LaLuO3 (P3m1); r²SCAN; elastic constant C13: 88.39 GPa; elastic constant C33: 154.4 GPa; elastic constant C44: 74.09 GPa; Poisson's ratio (Hill average): 0.384; longitudinal speed of sound in a polycrystal: 4.703 km/s; transverse speed of sound in a polycrystal: 2.044 km/s
CdZnGeSe4 (I-4), -4.5% biaxial strain in the (001) plane; LDA; volume: 23.1 Å³/atom
Li3BiO4 (I-43m); r2SCAN+rVV10 (remark: doubtful: the cell isn't fully relaxed); volume: 10.1 Å³/atom
SOI2 (P2_1/c), P = 1 GPa; DD-PBE0; computed smallest direct gap: 1.872 eV